Computed values

Cu4Ga3AlTe8 (space group C2) by r²SCAN+rVV10 -> net magnetic moment 0.00 μB per atom
Sc2AlTe (space group Cmcm) by r2SCAN meta-GGA -> net magnetic moment 0.00 μB per atom